Calculated properties

Calculations on the bismuth tungsten oxide Bi2WO6 (space group Aea2, #41) ((100) plane strained biaxially by -1%) with r2SCAN yield a harmonic mean of the directional hole effective masses of 4.389 m_e, a strain energy of 1.191 meV atom⁻¹ and a mean biaxial stress (tension positive) of -1.372 GPa.

With PBEsol+D3, we obtain for C24H22N2O4 (space group P-1, #2) a conduction-band effective mass of 1.74 m_e.

Calculations on Ba4TeSI2 (space group Imma, #74) with MACE-MPA-0 (machine-learned potential) yield a formation enthalpy of -1.70 eV per atom.

Calculations on LiSeO4 (space group P-1) with PBEsol yield a polycrystalline shear modulus in the Voigt-Reuss-Hill approximation of 18.56 GPa, a Young's modulus (Voigt–Reuss–Hill average) of 47.32 GPa, an isotropic Poisson ratio (VRH) of 0.275, a polycrystalline longitudinal sound velocity of 4.244 km s⁻¹ and a vt (polycrystal) of 2.365 km s⁻¹.